formula	space group	case	functional	result
rhombohedral Sc₃InAlN₅	R3m, no. 160	+3.6% isotropic strain within the (0001) plane	PET-OMat-S (machine-learned potential)	strain energy per atom 38.44 meV per atom; direction-averaged in-plane stress σ_ip (positive for tension) 14.37 GPa
HfZr3Ti2N6	Amm2	-	PBE	computed bandgap energy 0.00 eV